Computed values

1. NiCuP6 (110) surface (Pn-3, No. 201): r2SCAN (remark: on the first side of (110), S next to Ni, H to P) H2S dissociation barrier relative to the adsorbed molecule at the r2SCAN level 0.19 eV, r2SCAN transition-state energy for H2S dissociation -0.42 eV